Calculated properties

| compound | symmetry | system | method | remark | result |
|---|---|---|---|---|---|
| Li8SnGeO8 | Amm2 | +3% [010]/[001] shear strain | HSE06 | - | calculated bandgap energy 5.05 eV |
| cesium tetrachloromanganate(II) (Cs2MnCl4) | I4/mmm | - | r2SCAN+rVV10 | not the ground state | conduction-band effective mass 1.26 mₑ |
| La6C2SnSb | Fm-3m | - | HSE06 | - | bulk modulus B0 68 GPa |
| As2OS2 | C2/m | - | GW (G0W0 from PBEsol) | - | calculated Eg (direct) 2.028 eV |
| PtZn2Ge | P63/mmc | (0001)-plane biaxial strain: +3%, cell clamped out of plane | r²SCAN | - | DOS within ~0.2 eV of EF 0.162 states/eV per atom; E(ε) − E(0) 29.04 meV/atom; mean in-plane normal stress in the tension-positive convention 9.006 GPa |
| Fe2Au6Cu | C2/m | - | r2SCAN+SOC | - | net magnetization 0.75 μB/atom |
| Ta2WN3 | P3 | -3% biaxial strain in the (0001) plane | r²SCAN | - | DOS within ~0.4 eV of EF 0.382 states/eV per atom; E(ε) − E(0) 43.15 meV/atom; mean in-plane normal stress in the tension-positive convention -20.55 GPa |
| Cd5ZnSSe5 | P3m1 | -3% biaxial strain in the (0001) plane, other dimensions held | HSE06 | - | conduction-band effective mass 0.13 mₑ |
| Fe2Au6Ag | C2/m | - | PBEsol | - | DOS within ~0.2 eV of EF 0.918 states/eV per atom; spin polarisation in the vicinity of the Fermi level -68.74 %; highest spin magnetic moment among all atomic sites 3.080 Bohr magnetons |
| C3ClN | P21/m | at 3 GPa | HSE06+D3 | - | calculated Eg (direct) 4.709 eV; mh* (harmonic average over directions) 1.172 mₑ |
| Fe4Co4SiGe3 | Cc | - | PET-OMat-S (machine-learned potential) | - | atomic volume 11.7 Å^3/atom |
| SbAlO3 | Cm | - | RPA@r2SCAN | - | formation enthalpy -2.30 eV atom⁻¹ |
| EuMgAl3 | I-4m2 | - | SevenNet-0 (machine-learned potential) | - | elastic modulus C44 21.31 GPa; isotropic Poisson ratio (VRH) 0.348; longitudinal acoustic velocity (polycrystalline average) 4.248 km/s; polycrystalline shear wave velocity 2.050 km/s; Debye temperature derived from elastic moduli 242.7 K |
| USb | Fm-3m | - | AM05+SOC | - | net magnetization 1.02 μB/atom |
| nickel pyrovanadate (Ni2V2O7) | C2/c | - | r²SCAN | not the ground state | unit-cell parameter a 7.523 Å; b-axis lattice constant 8.084 Å; cell length c 10.13 Å; ρ 3.834 g cm⁻³; average distance from each atom to its closest neighbor 1.740 Å; angle β between the conventional lattice vectors a and c 111.4 deg |
| HfTaV2O6 | R3 | at 10 GPa | r²SCAN | - | atomic volume 10.8 Å^3/atom |